Compound; Case; Theory; Magnetic moment [μB/atom]
HfVS2Te2; sheet; DFT (PBEsol); 0.19
Li₂NiO₂; (0001) film, about 10 Å thick, with Cu for the outermost Li; AM05; 0.38